Relaxed structures from a DFT study of the etch step CF4(g) → CF3 (on 1 O) + F (on 1 Sn) (CF4 breaking its C-F bond) on bare rutile SnO2(110)

They can include metastable forms, forms that only their symmetry keeps from distorting, and reference structures, such as a clean host or a free molecule. Many lattices were held, and may come from another functional. Learned potentials proposed many of the starting structures, and made any amorphous part.

A slab (1 C, 4 F, 96 O and 48 Sn atoms), relaxed in r2SCAN+rVV10 with the first 72 atoms held:
149
Lattice="11.7086 0 0 4.0184 10.9974 0 0 0 30" pbc="T T F"
O 7.163 0.916 6
O 9.784 2.749 6
O 12.405 4.582 6
O 3.318 6.415 6
O 5.939 8.248 6
O 8.56 10.081 6
Sn 5.852 0 7.164
Sn 8.473 1.833 7.164
Sn 11.095 3.666 7.164
Sn 13.716 5.498 7.164
Sn 4.628 7.331 7.164
Sn 7.25 9.164 7.164
O 9.682 0.104 7.285
O 4.644 1.728 7.286
O 12.303 1.937 7.285
O 7.265 3.561 7.286
O 3.216 3.77 7.285
O 9.886 5.394 7.286
O 5.837 5.603 7.285
O 12.507 7.226 7.286
O 8.458 7.436 7.285
O 3.42 9.059 7.286
O 11.079 9.269 7.285
O 6.041 10.892 7.286
Sn 11.706 0 7.57
Sn 2.619 1.833 7.57
Sn 5.24 3.666 7.57
Sn 7.861 5.498 7.57
Sn 10.482 7.331 7.57
Sn 13.104 9.164 7.57
O 7.163 0.916 8.616
O 9.784 2.749 8.616
O 12.405 4.582 8.616
O 3.318 6.415 8.616
O 5.939 8.248 8.616
O 8.56 10.08 8.616
O 11.706 0 9.556
O 2.619 1.833 9.556
O 5.24 3.666 9.556
O 7.861 5.499 9.556
O 10.482 7.332 9.556
O 13.103 9.165 9.556
Sn 7.163 0.916 10.634
Sn 9.784 2.749 10.634
Sn 12.405 4.582 10.634
Sn 3.317 6.415 10.634
Sn 5.939 8.248 10.634
Sn 8.56 10.081 10.634
O 9.226 0.756 10.745
O 5.099 1.077 10.744
O 11.847 2.589 10.745
O 7.72 2.91 10.744
O 2.76 4.421 10.745
O 10.341 4.743 10.744
O 5.381 6.254 10.745
O 12.962 6.576 10.744
O 8.002 8.087 10.745
O 3.875 8.409 10.744
O 10.623 9.92 10.745
O 6.496 10.242 10.744
Sn 1.308 0.916 10.898
Sn 3.929 2.749 10.898
Sn 6.551 4.582 10.898
Sn 9.172 6.415 10.898
Sn 11.793 8.248 10.898
Sn 14.414 10.081 10.898
O 11.706 0 12.166
O 2.619 1.833 12.166
O 5.24 3.666 12.166
O 7.861 5.498 12.166
O 10.482 7.331 12.166
O 13.104 9.164 12.166
O 7.165 0.92 12.723
O 9.783 2.75 12.726
O 12.401 4.581 12.723
O 3.317 6.417 12.722
O 5.938 8.25 12.723
O 8.559 10.082 12.722
Sn 5.852 0.002 13.99
Sn 8.475 1.835 14.001
Sn 11.092 3.665 14.001
Sn 13.714 5.5 13.99
Sn 4.627 7.333 13.994
Sn 7.249 9.166 13.994
O 9.642 0.161 14.149
O 4.682 1.674 14.148
O 12.264 1.994 14.149
O 3.175 3.828 14.145
O 5.796 5.661 14.145
O 12.545 7.172 14.148
O 8.418 7.494 14.145
O 3.458 9.004 14.149
O 11.039 9.326 14.145
O 6.08 10.838 14.149
O 7.303 3.507 14.152
O 9.924 5.34 14.152
Sn 11.706 0.001 14.257
Sn 2.619 1.834 14.257
Sn 5.239 3.668 14.258
Sn 7.86 5.5 14.258
Sn 10.481 7.334 14.258
Sn 13.102 9.165 14.257
O 7.159 0.913 15.338
O 12.41 4.584 15.338
O 3.317 6.415 15.34
O 5.939 8.248 15.342
O 8.56 10.082 15.34
O 9.785 2.748 15.351
O 2.622 1.834 16.282
O 5.232 3.673 16.282
O 7.853 5.511 16.281
O 10.479 7.342 16.282
O 13.102 9.163 16.282
O 4.019 10.995 16.281
Sn 7.161 0.919 17.325
Sn 12.405 4.585 17.325
Sn 3.317 6.418 17.328
Sn 5.939 8.249 17.329
Sn 8.559 10.083 17.328
Sn 9.783 2.752 17.351
O 9.183 0.808 17.609
O 5.135 1.024 17.618
O 11.814 2.648 17.61
O 7.751 2.856 17.595
O 2.721 4.48 17.625
O 10.382 4.696 17.594
O 5.342 6.312 17.626
O 13.001 6.524 17.618
O 7.964 8.145 17.626
O 3.914 8.357 17.621
O 10.583 9.978 17.625
O 6.533 10.189 17.622
Sn 1.308 0.922 17.732
Sn 3.929 2.752 17.739
Sn 6.551 4.582 17.735
Sn 9.173 6.415 17.735
Sn 11.792 8.25 17.739
Sn 14.411 10.084 17.731
O 11.697 0.015 18.905
O 2.616 1.836 18.911
O 5.242 3.665 18.911
O 7.867 5.492 18.908
O 10.485 7.327 18.911
O 13.104 9.169 18.911
F 9.715 2.841 19.868
F 9.761 0.951 20.947
F 11.528 2.206 20.894
C 10.221 2.176 20.964
F 9.798 2.818 22.029

A slab (1 C, 4 F, 96 O and 48 Sn atoms), relaxed in r2SCAN+rVV10 with the first 72 atoms held:
149
Lattice="11.7086 0 0 4.0184 10.9974 0 0 0 30" pbc="T T F"
O 7.163 0.916 6
O 9.784 2.749 6
O 12.405 4.582 6
O 3.318 6.415 6
O 5.939 8.248 6
O 8.56 10.081 6
Sn 5.852 0 7.164
Sn 8.473 1.833 7.164
Sn 11.095 3.666 7.164
Sn 13.716 5.498 7.164
Sn 4.628 7.331 7.164
Sn 7.25 9.164 7.164
O 9.682 0.104 7.285
O 4.644 1.728 7.286
O 12.303 1.937 7.285
O 7.265 3.561 7.286
O 3.216 3.77 7.285
O 9.886 5.394 7.286
O 5.837 5.603 7.285
O 12.507 7.226 7.286
O 8.458 7.436 7.285
O 3.42 9.059 7.286
O 11.079 9.269 7.285
O 6.041 10.892 7.286
Sn 11.706 0 7.57
Sn 2.619 1.833 7.57
Sn 5.24 3.666 7.57
Sn 7.861 5.498 7.57
Sn 10.482 7.331 7.57
Sn 13.104 9.164 7.57
O 7.163 0.916 8.616
O 9.784 2.749 8.616
O 12.405 4.582 8.616
O 3.318 6.415 8.616
O 5.939 8.248 8.616
O 8.56 10.08 8.616
O 11.706 0 9.556
O 2.619 1.833 9.556
O 5.24 3.666 9.556
O 7.861 5.499 9.556
O 10.482 7.332 9.556
O 13.103 9.165 9.556
Sn 7.163 0.916 10.634
Sn 9.784 2.749 10.634
Sn 12.405 4.582 10.634
Sn 3.317 6.415 10.634
Sn 5.939 8.248 10.634
Sn 8.56 10.081 10.634
O 9.226 0.756 10.745
O 5.099 1.077 10.744
O 11.847 2.589 10.745
O 7.72 2.91 10.744
O 2.76 4.421 10.745
O 10.341 4.743 10.744
O 5.381 6.254 10.745
O 12.962 6.576 10.744
O 8.002 8.087 10.745
O 3.875 8.409 10.744
O 10.623 9.92 10.745
O 6.496 10.242 10.744
Sn 1.308 0.916 10.898
Sn 3.929 2.749 10.898
Sn 6.551 4.582 10.898
Sn 9.172 6.415 10.898
Sn 11.793 8.248 10.898
Sn 14.414 10.081 10.898
O 11.706 0 12.166
O 2.619 1.833 12.166
O 5.24 3.666 12.166
O 7.861 5.498 12.166
O 10.482 7.331 12.166
O 13.104 9.164 12.166
O 7.194 0.926 12.731
O 12.385 4.556 12.731
O 3.31 6.437 12.72
O 5.927 8.266 12.727
O 8.543 10.096 12.72
O 9.79 2.74 12.754
Sn 5.858 0.008 13.975
Sn 13.706 5.496 13.974
Sn 4.627 7.334 14.002
Sn 7.248 9.167 14.002
O 4.689 1.68 14.127
Sn 8.488 1.85 14.064
Sn 11.074 3.658 14.064
O 3.181 3.834 14.117
O 5.794 5.666 14.131
O 12.538 7.169 14.127
O 8.415 7.499 14.131
O 11.032 9.324 14.116
O 9.653 0.153 14.192
Sn 2.63 1.845 14.225
O 12.268 1.982 14.192
O 7.299 3.515 14.161
O 9.918 5.347 14.161
O 3.459 9.016 14.186
Sn 13.089 9.159 14.226
O 6.07 10.841 14.186
Sn 11.703 0.005 14.259
Sn 5.241 3.674 14.258
Sn 7.858 5.505 14.261
Sn 10.476 7.334 14.259
O 7.144 0.894 15.334
O 12.433 4.593 15.333
O 3.313 6.414 15.336
O 8.564 10.085 15.337
O 9.784 2.749 15.437
O 5.942 8.245 15.35
O 2.696 1.86 16.234
O 13.052 9.104 16.236
O 5.214 3.708 16.281
O 7.824 5.554 16.281
O 10.454 7.373 16.282
O 4.024 10.989 16.354
Sn 7.163 0.912 17.323
Sn 12.411 4.582 17.322
Sn 3.312 6.421 17.325
Sn 5.937 8.253 17.343
Sn 8.559 10.089 17.326
O 9.186 0.75 17.498
O 11.87 2.627 17.496
O 7.707 2.838 17.516
Sn 9.776 2.763 17.543
O 10.416 4.733 17.513
Sn 1.387 0.993 17.582
O 5.131 1.025 17.612
O 2.726 4.482 17.629
O 13.003 6.529 17.615
O 3.896 8.392 17.566
O 10.581 9.975 17.633
Sn 14.318 10.036 17.581
O 6.507 10.218 17.566
Sn 3.961 2.775 17.748
Sn 6.56 4.578 17.734
O 5.324 6.332 17.661
Sn 9.176 6.406 17.735
O 7.952 8.169 17.661
Sn 11.761 8.229 17.752
O 2.627 1.813 18.872
O 5.247 3.689 18.925
O 7.869 5.49 18.899
O 10.461 7.333 18.927
O 13.125 9.151 18.874
O 4.044 10.961 18.948
F 9.86 2.655 19.466
F 5.177 9.344 20.015
C 4.391 10.472 20.155
F 1.085 0.349 20.846
F 15.037 10.108 20.856

A slab (1 C, 4 F, 96 O and 48 Sn atoms), relaxed in r2SCAN+rVV10 with the first 72 atoms held:
149
Lattice="11.7086 0 0 4.0184 10.9974 0 0 0 30" pbc="T T F"
O 7.163 0.916 6
O 9.784 2.749 6
O 12.405 4.582 6
O 3.318 6.415 6
O 5.939 8.248 6
O 8.56 10.081 6
Sn 5.852 0 7.164
Sn 8.473 1.833 7.164
Sn 11.095 3.666 7.164
Sn 13.716 5.498 7.164
Sn 4.628 7.331 7.164
Sn 7.25 9.164 7.164
O 9.682 0.104 7.285
O 4.644 1.728 7.286
O 12.303 1.937 7.285
O 7.265 3.561 7.286
O 3.216 3.77 7.285
O 9.886 5.394 7.286
O 5.837 5.603 7.285
O 12.507 7.226 7.286
O 8.458 7.436 7.285
O 3.42 9.059 7.286
O 11.079 9.269 7.285
O 6.041 10.892 7.286
Sn 11.706 0 7.57
Sn 2.619 1.833 7.57
Sn 5.24 3.666 7.57
Sn 7.861 5.498 7.57
Sn 10.482 7.331 7.57
Sn 13.104 9.164 7.57
O 7.163 0.916 8.616
O 9.784 2.749 8.616
O 12.405 4.582 8.616
O 3.318 6.415 8.616
O 5.939 8.248 8.616
O 8.56 10.08 8.616
O 11.706 0 9.556
O 2.619 1.833 9.556
O 5.24 3.666 9.556
O 7.861 5.499 9.556
O 10.482 7.332 9.556
O 13.103 9.165 9.556
Sn 7.163 0.916 10.634
Sn 9.784 2.749 10.634
Sn 12.405 4.582 10.634
Sn 3.317 6.415 10.634
Sn 5.939 8.248 10.634
Sn 8.56 10.081 10.634
O 9.226 0.756 10.745
O 5.099 1.077 10.744
O 11.847 2.589 10.745
O 7.72 2.91 10.744
O 2.76 4.421 10.745
O 10.341 4.743 10.744
O 5.381 6.254 10.745
O 12.962 6.576 10.744
O 8.002 8.087 10.745
O 3.875 8.409 10.744
O 10.623 9.92 10.745
O 6.496 10.242 10.744
Sn 1.308 0.916 10.898
Sn 3.929 2.749 10.898
Sn 6.551 4.582 10.898
Sn 9.172 6.415 10.898
Sn 11.793 8.248 10.898
Sn 14.414 10.081 10.898
O 11.706 0 12.166
O 2.619 1.833 12.166
O 5.24 3.666 12.166
O 7.861 5.498 12.166
O 10.482 7.331 12.166
O 13.104 9.164 12.166
O 7.166 0.916 12.724
O 9.783 2.747 12.724
O 12.405 4.58 12.723
O 3.318 6.413 12.723
O 5.94 8.246 12.723
O 8.562 10.08 12.723
Sn 5.854 -0.001 13.993
Sn 8.475 1.831 14.002
Sn 11.094 3.663 13.995
Sn 2.008 5.496 13.993
Sn 4.629 7.329 13.993
Sn 7.251 9.163 13.993
O 4.683 1.671 14.147
O 7.305 3.504 14.15
O 3.177 3.824 14.148
O 9.926 5.337 14.147
O 5.798 5.658 14.148
O 12.547 7.168 14.145
O 8.42 7.491 14.148
O 3.461 9.001 14.146
O 11.041 9.323 14.15
O 6.082 10.835 14.145
O 9.645 0.157 14.154
O 12.265 1.991 14.15
Sn 2.62 1.831 14.259
Sn 5.241 3.663 14.257
Sn 7.863 5.497 14.257
Sn 10.484 7.33 14.259
Sn 13.105 9.161 14.258
Sn 4.019 10.994 14.258
O 7.158 0.913 15.341
O 9.788 2.753 15.343
O 12.408 4.58 15.341
O 3.319 6.412 15.341
O 5.94 8.246 15.341
O 8.561 10.078 15.341
O 2.621 1.828 16.284
O 5.237 3.667 16.281
O 7.861 5.502 16.281
O 10.485 7.327 16.283
O 13.111 9.144 16.281
O 4.032 10.982 16.282
Sn 7.168 0.909 17.334
Sn 9.788 2.741 17.336
Sn 12.409 4.576 17.329
Sn 3.321 6.409 17.329
Sn 5.942 8.243 17.329
Sn 8.564 10.075 17.328
O 9.197 0.797 17.554
O 5.141 1.015 17.619
O 11.814 2.638 17.622
O 7.76 2.85 17.597
O 2.726 4.47 17.623
O 10.384 4.681 17.618
O 5.347 6.304 17.623
O 13.005 6.514 17.627
O 7.967 8.136 17.623
O 3.917 8.347 17.626
O 10.588 9.968 17.621
O 6.539 10.18 17.627
Sn 1.312 0.911 17.741
Sn 3.935 2.742 17.737
Sn 6.555 4.575 17.729
Sn 9.177 6.407 17.738
Sn 11.797 8.242 17.739
Sn 14.417 10.076 17.729
O 11.698 0.004 18.91
O 2.627 1.824 18.912
O 5.252 3.652 18.909
O 7.87 5.481 18.909
O 10.488 7.321 18.912
O 13.102 9.172 18.909
F 7.621 1.176 20.071
F 9.407 2.438 20.052
C 8.309 2.106 20.762
F 7.566 3.162 20.936
F 8.687 1.59 21.904

A slab (1 C, 4 F, 96 O and 48 Sn atoms), relaxed in r2SCAN+rVV10 with the first 72 atoms held:
149
Lattice="11.7086 0 0 4.0184 10.9974 0 0 0 30" pbc="T T F"
O 7.163 0.916 6
O 9.784 2.749 6
O 12.405 4.582 6
O 3.318 6.415 6
O 5.939 8.248 6
O 8.56 10.081 6
Sn 5.852 0 7.164
Sn 8.473 1.833 7.164
Sn 11.095 3.666 7.164
Sn 13.716 5.498 7.164
Sn 4.628 7.331 7.164
Sn 7.25 9.164 7.164
O 9.682 0.104 7.285
O 4.644 1.728 7.286
O 12.303 1.937 7.285
O 7.265 3.561 7.286
O 3.216 3.77 7.285
O 9.886 5.394 7.286
O 5.837 5.603 7.285
O 12.507 7.226 7.286
O 8.458 7.436 7.285
O 3.42 9.059 7.286
O 11.079 9.269 7.285
O 6.041 10.892 7.286
Sn 11.706 0 7.57
Sn 2.619 1.833 7.57
Sn 5.24 3.666 7.57
Sn 7.861 5.498 7.57
Sn 10.482 7.331 7.57
Sn 13.104 9.164 7.57
O 7.163 0.916 8.616
O 9.784 2.749 8.616
O 12.405 4.582 8.616
O 3.318 6.415 8.616
O 5.939 8.248 8.616
O 8.56 10.08 8.616
O 11.706 0 9.556
O 2.619 1.833 9.556
O 5.24 3.666 9.556
O 7.861 5.499 9.556
O 10.482 7.332 9.556
O 13.103 9.165 9.556
Sn 7.163 0.916 10.634
Sn 9.784 2.749 10.634
Sn 12.405 4.582 10.634
Sn 3.317 6.415 10.634
Sn 5.939 8.248 10.634
Sn 8.56 10.081 10.634
O 9.226 0.756 10.745
O 5.099 1.077 10.744
O 11.847 2.589 10.745
O 7.72 2.91 10.744
O 2.76 4.421 10.745
O 10.341 4.743 10.744
O 5.381 6.254 10.745
O 12.962 6.576 10.744
O 8.002 8.087 10.745
O 3.875 8.409 10.744
O 10.623 9.92 10.745
O 6.496 10.242 10.744
Sn 1.308 0.916 10.898
Sn 3.929 2.749 10.898
Sn 6.551 4.582 10.898
Sn 9.172 6.415 10.898
Sn 11.793 8.248 10.898
Sn 14.414 10.081 10.898
O 11.706 0 12.166
O 2.619 1.833 12.166
O 5.24 3.666 12.166
O 7.861 5.498 12.166
O 10.482 7.331 12.166
O 13.104 9.164 12.166
O 7.165 0.919 12.723
O 9.784 2.75 12.725
O 12.402 4.581 12.723
O 3.318 6.417 12.721
O 5.938 8.249 12.723
O 8.559 10.082 12.722
Sn 5.853 0.001 13.99
Sn 8.475 1.835 14.001
Sn 11.092 3.665 14.001
Sn 13.715 5.499 13.989
Sn 4.628 7.332 13.993
Sn 7.25 9.165 13.993
O 9.643 0.16 14.149
O 4.683 1.673 14.148
O 12.265 1.994 14.149
O 3.177 3.827 14.145
O 5.797 5.66 14.146
O 12.546 7.171 14.148
O 8.419 7.494 14.146
O 3.459 9.004 14.148
O 11.04 9.326 14.145
O 6.08 10.837 14.148
O 7.303 3.506 14.152
O 9.925 5.339 14.152
Sn 11.706 0.001 14.256
Sn 2.619 1.834 14.257
Sn 5.24 3.667 14.258
Sn 7.861 5.5 14.258
Sn 10.482 7.333 14.258
Sn 13.103 9.165 14.257
O 7.16 0.913 15.338
O 12.41 4.585 15.336
O 3.318 6.416 15.339
O 5.939 8.248 15.341
O 8.561 10.082 15.34
O 9.785 2.748 15.35
O 2.623 1.833 16.281
O 5.235 3.671 16.282
O 7.855 5.51 16.281
O 10.481 7.342 16.282
O 13.104 9.162 16.281
O 4.02 10.994 16.28
Sn 7.162 0.919 17.325
Sn 12.407 4.586 17.323
Sn 3.319 6.419 17.326
Sn 5.941 8.249 17.328
Sn 8.56 10.083 17.327
Sn 9.785 2.753 17.351
O 9.185 0.809 17.611
O 5.136 1.024 17.62
O 11.816 2.649 17.608
O 7.753 2.856 17.598
O 2.723 4.481 17.621
O 10.384 4.697 17.591
O 5.343 6.312 17.624
O 13.003 6.525 17.618
O 7.965 8.145 17.624
O 3.915 8.358 17.621
O 10.585 9.978 17.624
O 6.534 10.189 17.621
Sn 1.31 0.922 17.73
Sn 3.93 2.753 17.739
Sn 6.552 4.582 17.734
Sn 9.175 6.416 17.734
Sn 11.793 8.251 17.738
Sn 14.412 10.084 17.73
O 11.699 0.015 18.904
O 2.617 1.836 18.91
O 5.243 3.666 18.911
O 7.868 5.493 18.907
O 10.485 7.329 18.911
O 13.106 9.169 18.91
F 9.753 2.872 19.872
F 9.696 0.943 20.88
F 11.498 2.15 20.954
C 10.189 2.154 20.964
F 9.733 2.768 22.032
